Calculated properties

A (001) thin film of WNiSi (about 10 Å thick (on the ordered crystal's own axes), with Mo for the outermost W) was studied in DFT (PBEsol), where its mean NN distance equals 2.343 Å, its out-of-plane distance between the outermost atoms equals 9.166 Å and its d_NN between a substituted site and the rest of the film equals 2.431 Å. Within PBEsol+D3(BJ), a neutral Ag interstitial in Ag7Sn [Fm-3m] (32-atom cell, Sn-rich) (remark: doubtful: it includes the strain energy of another functional's geometry) is found to have a formation enthalpy of 1.95 eV. AgAuIn2Te8 [P-1, triclinic] was studied in r2SCAN meta-GGA, where its Θ_D (elastic) equals 150.1 K. A neutral Sc vacancy (next to 12 Al and 4 Sc) in LaSc3Al8 [Cm] (36-atom cell, from the pure elements) was studied in r2SCAN+SOC (remark: doubtful: it includes the strain energy of another functional's geometry), where its formation enthalpy equals 2.63 eV. Iodine at the tellurium position (next to 2 Mg and 2 Zn) in MgZn3STe3 [Pm, monoclinic] (1 in 12) was studied in r2SCAN meta-GGA, where its computed maximum bandgap in the neighbourhood of the Fermi energy equals 0.888 eV and its computed E_gap (HOMO-LUMO) equals 0.000 eV. MgBeSi2P4 [I-4] was studied in PBE0, where its computed maximum bandgap in the neighbourhood of the Fermi energy equals 2.651 eV and its computed E_gap (HOMO-LUMO) equals 2.651 eV. InAl2P2Sb(1 0 0) [I-4m2, tetragonal] (4.1 Å film) was studied in HSE06 hybrid DFT, where its electron affinity equals 3.22 eV. Within vdW-DF2, the (110) surface of MoPd2Si3 [Pmc21] (9.6 Å film) is found to have a DOS within ~0.2 eV of E_F of 0.432 states/eV per atom.